compound & space group & system & functional & result \\
\hline
NbLu$_{2}$LaO$_{7}$ & #63 & - & r²SCAN & hole eff. mass (directional harmonic avg.) 1.776 mₑ \\
InS & #225 & under an applied pressure of 1.5 GPa & PET-MAD-S 1.6 (machine-learned potential) & bulk modulus B$_{0}$ 58 GPa \\
HgZn$_{4}$S$_{4}$Te & #8 & - & GGA-PBEsol & formation energy per atom -0.6 eV atom⁻¹ \\
ordered Mg$_{0.25}$Zn$_{0.75}$Se & #6 & - & r²SCAN & total energy with respect to the Cm configuration with 42% unlike-atom pairs -0.969 meV atom⁻¹ \\